First-principles data

Within r2SCAN, Zn2TeO3Br2 (#56) is found to have an optical dielectric constant of 3.77.